Simulation summary

clean TiN(100) with adsorbed MoF6, undissociated, 0.86 molecules/nm²
functional: r2SCAN+rVV10
net atoms-in-molecules (Bader) charge on the adsorbate: -1.68 e
Φ(with adsorbate) − Φ(without adsorbate): 2.33 eV

SF6 over fluorinated rutile TiO2(110) bearing F at 5.2 nm⁻² in terminal and 5.2 nm⁻² in bridging sites, undissociated, 0.87 molecules/nm²
functional: r2SCAN+rVV10
remark: the surface is metastable, as it has a lower form
net atoms-in-molecules (Bader) charge on the adsorbate: 0.00 e
adsorbate-induced shift of the vacuum level: -0.09 eV

SiH4(ads) on β-Si3N4(10-10), surface termination 4.5 NH2/nm² + 4.5 NH/nm², undissociated, 0.76 molecules/nm²
functional: r2SCAN+rVV10
net atoms-in-molecules (Bader) charge on the adsorbate: 0.00 e
adsorbate-induced shift of the vacuum level: 0.08 eV

cyclo[CCHCHCHCHCH] adsorbed on Al-terminated γ-TiAl(110)
functional: rev-vdW-DF2
net QTAIM charge on the adsorbate: -0.88 e
work function shift on adsorption at 1 adsorbate per 1.37 nm²: -0.42 eV
harmonic ν_max of the adsorbate: 3096 1/cm

CHCHCHC(ads) on O-precovered Ru(0001) with an O areal density of 11.8 × 10^14 cm⁻², supercell area of 1.02 nm²
functional: rev-vdW-DF2
net QTAIM charge on the adsorbate: -0.44 e
change in surface work function after adsorption: -0.85 eV
harmonic ν_max of the adsorbate: 3094 1/cm

CHF3 adsorbed on a free monolayer of WSe2, coverage 0.66 per nm², intact
functional: r2SCAN+rVV10
net atoms-in-molecules (Bader) charge on the adsorbate: -0.02 e
adsorbate-induced shift of the vacuum level: 0.19 eV

H2S adsorption on NH2- and H-covered Si(100)-2×1, one NH2 and one H per dimer, all NH2 on the same side of the row, undissociated, 0.85 molecules/nm²
functional: r2SCAN+rVV10
net atoms-in-molecules (Bader) charge on the adsorbate: -0.03 e
adsorbate-induced shift of the vacuum level: 0.38 eV

(CH3)3SiCl adsorbed on the clean NiAl(110) surface, undissociated, 1.08 molecules/nm²
functional: r2SCAN+rVV10
net atoms-in-molecules (Bader) charge on the adsorbate: -0.05 e
Φ(with adsorbate) − Φ(without adsorbate): -0.74 eV

SiMe2Cl2 adsorbed on bare α-Al2O3(0001), undissociated, 0.73 molecules/nm²
functional: r2SCAN+rVV10
remark: at best metastable, as a reacted form is lower in r2SCAN+rVV10
net atoms-in-molecules (Bader) charge on the adsorbate: 0.00 e
adsorbate-induced shift of the vacuum level: -0.17 eV

Mo((CH3)3CN)N adsorbed on Mo/N-terminated β-Mo2N(001)
functional: rev-vdW-DF2
remark: the program warned about an electronic state
net QTAIM charge on the adsorbate: -1.02 e
work function shift on adsorption at 1 adsorbate per 1.08 nm²: -0.21 eV
harmonic ν_max of the adsorbate: 3020 1/cm

(benzene)(1,3-cyclohexadiene)ruthenium adsorbed on bare Mo(110), undissociated, 0.89 molecules/nm²
functional: r2SCAN+rVV10
remark: partly dissociated, with a bond stretched by over 18%
net atoms-in-molecules (Bader) charge on the adsorbate: -1.84 e
Φ(with adsorbate) − Φ(without adsorbate): -1.39 eV

O3/chlorinated m-HfO2(-111) with 2.3 terminal + 6.9 bridging Cl nm⁻², undissociated, 0.76 molecules/nm²
functional: r2SCAN+rVV10
remark: at best metastable, as a reacted form is lower in r2SCAN+rVV10
net atoms-in-molecules (Bader) charge on the adsorbate: -0.05 e
adsorbate-induced shift of the vacuum level: -0.12 eV

Ti(OiPr)4 adsorbed on a free monolayer of MoS2, with one top S in 16 missing, undissociated, 0.72 molecules/nm²
functional: r2SCAN+rVV10
net atoms-in-molecules (Bader) charge on the adsorbate: -0.02 e
adsorbate-induced shift of the vacuum level: -0.64 eV

CH adsorbed on Co/Si-terminated CoSi(100) precovered with 13.7 Si per nm², 1.17 nm² cell
functional: rev-vdW-DF2
net QTAIM charge on the adsorbate: -1.92 e
change in surface work function after adsorption: -0.13 eV
harmonic ν_max of the adsorbate: 2984 1/cm

EtCp adsorbed on Ir(111)
functional: rev-vdW-DF2
net QTAIM charge on the adsorbate: -0.08 e
work function shift on adsorption at 1 adsorbate per 1.03 nm²: -1.29 eV
harmonic ν_max of the adsorbate: 3093 1/cm

atomic F adsorbed on Cu(100), with half a layer of Cl in fourfold hollows (c(2×2)), coverage of 0.99 × 10¹⁴ cm⁻²
functional: r2SCAN+rVV10
net atoms-in-molecules (Bader) charge on the adsorbate: -0.73 e
Φ(with adsorbate) − Φ(without adsorbate): 0.25 eV
size of the Hirshfeld-partitioned spin moment on the adsorbed species: 0.00 μ_B